## amorphous form of InGaZnO4, O atom (bonded to 1 In, 1 Ga and 2 Zn at 1.84 to 2.33 Å), quenched structure 2, no defects
r2SCAN results
remark: such values missed their lab check; a learned potential made the glass
¹⁷O NMR quadrupolar coupling parameter C_Q: -2.81 MHz
quadrupole asymmetry parameter η: 0.83